Computed values

Within DD-PBE0 on HSE06 geometries, Ag replacing Si in alpha-quartz silicon dioxide (P3221) (defect charge 0, electron spin 1/2, point symmetry ~C2) (remark: HSE06, which gave the structure, may spread the hole too far) is found to have a combined contribution of all silver atoms to the net spin magnetisation of -0.07 electrons, a combined contribution of all oxygen atoms to the net spin magnetisation of 1.07 electrons and a combined contribution of all silicon atoms to the net spin magnetisation of 0.00 electrons.
Within DD-PBE0 on HSE06 geometries, Ag on Si's site next to interstitial H in diamond cubic Si (Fd-3m) (charge +1, spin 1/2, about C1 symmetry) is found to have a combined contribution of all silver atoms to the net spin magnetisation of 0.12 electrons, a combined contribution of all hydrogen atoms to the net spin magnetisation of 0.03 electrons and a combined contribution of all silicon atoms to the net spin magnetisation of 0.85 electrons.
Ag replacing Ga in IGZO (P2/m) (ordered Ga/Zn rows, net charge -1, S = 1/2 spin state, roughly Cs-symmetric) was studied in DD-PBE0 on HSE06 geometries, where its combined contribution of all silver atoms to the net spin magnetisation equals 0.50 electrons, its combined contribution of all gallium atoms to the net spin magnetisation equals 0.00 electrons, its combined contribution of all indium atoms to the net spin magnetisation equals 0.00 electrons, its combined contribution of all oxygen atoms to the net spin magnetisation equals 0.50 electrons and its combined contribution of all zinc atoms to the net spin magnetisation equals 0.00 electrons.
Ag on Zn's site in wurtzite ZnO (P63mc) (charge +1, spin 1, about Cs symmetry) was studied in r²SCAN on HSE06 geometries, where its combined contribution of all silver atoms to the net spin magnetisation equals 0.54 electrons, its combined contribution of all oxygen atoms to the net spin magnetisation equals 1.33 electrons and its combined contribution of all zinc atoms to the net spin magnetisation equals 0.14 electrons.